First-principles data

Compound	Space group	Case	Functional	Remark	Result
Al₂Ge₂O₇	C2/c	H interstitial (Hᵢ), under the most favorable growth conditions for the defect	r2SCAN with HSE06 band edges	-	formation energy with Fermi level at valence band top (charge +1) -2.24 eV; formation energy with Fermi level at valence band top (charge -1) 6.68 eV
lithium niobite	R3m	F replacing O (F_O), lattice site 3a (0 0 0.42), growth environment most favourable for its incorporation	r2SCAN with HSE06 band edges	further charges may be stable	formation energy with Fermi level at valence band top (charge +1) 1.01 eV; formation energy with Fermi level at valence band top (charge 0) 2.33 eV; formation energy with Fermi level at valence band top (charge -1) 3.83 eV
magnesium cyanamide	R-3m	Cu replacing Mg (Cu_Mg), under the most favorable growth conditions for the defect	r2SCAN with HSE06 band edges	-	formation energy with Fermi level at valence band top (charge +1) 2.87 eV; formation energy with Fermi level at valence band top (charge 0) 3.59 eV; formation energy with Fermi level at valence band top (charge -1) 5.87 eV; formation energy with Fermi level at valence band top (charge -3) 15.06 eV
Ba13Sn8Si6As22	I-42m	In on Sn's site, in the growth that favours it most	r2SCAN+rVV10 with HSE06 band edges	further charges may be stable	formation energy with Fermi level at valence band top (charge 0) 0.59 eV; formation energy with Fermi level at valence band top (charge -1) 1.03 eV